Simulation summary

1. rock salt AgI, S dopant on an I site, 25% S doping: DFT-PBEsol lattice parameter a 5.801 angstrom, average distance from the impurity site to the 6 nearest atoms 2.901 angstrom, volume change per atom -8.920 %